- monoclinic IrRuS4 (space group P2_1/c): r2SCAN meta-GGA average distance between Ir and its 6 nearest neighbours 2.360 Å, average distance between Ru and its 6 nearest neighbours 2.346 Å
- Ir3RhP8 (space group P1): HSE06 hybrid DFT average distance between Ir and its 6 nearest neighbours 2.361 Å
- monoclinic Ir2O6Sn (space group C2/m): r2SCAN+D3(BJ) average distance between Ir and its 6 nearest neighbours 2.020 Å
- triclinic Ge8IrPd4Pt (space group P-1): r2SCAN meta-GGA average distance between Ir and its 6 nearest neighbours 2.495 Å
- Co2IrNi3GeSi5 (space group Pmm2): r2SCAN meta-GGA average distance between Ir and its 6 nearest neighbours 2.496 Å
- orthorhombic CoIrTi (space group Imma): r2SCAN meta-GGA average distance between Ir and its 6 nearest neighbours 2.484 Å